First-principles data

Task: estimate the r²SCAN+rVV10 result for a surface Cu atom (bonded to 8 Cu, and to Al of the adsorbate; level with the adsorbate-free surface's top heavy atom; one of 3 alike) beside the adsorbed product of the step AlMe3 → AlMe2* + Me* on adsorbate-free Cu(100) (coverage 0.99 per nm²) (remark: the product may have lower forms).
Answer: shortest bond length Cu-Cu 2.48 Å, longest bond length Cu-Cu 2.55 Å and bond length Cu-Al (to the adsorbate) 2.54 Å